Computed values

| compound | case | method | remark | out-of-plane IR intensity per cell [km/mol] |
|---|---|---|---|---|
| α-cristobalite SiO2(101) with 4.9 single silanols per nm² | band of the antisymmetric Si-C stretch of CH3 bonded to Si (mixed with the rock of CH3 bonded to Si; skeletal bend at Si bonded to two C and two O; one mode per cell) at the reacting site after the step O-H* + SiMe3(OEt) → O-SiMe2(OEt)* + CH4, 1.6 nm² cell | r2SCAN+rVV10 | not checked against measurements; the product may have lower forms | 3.7 |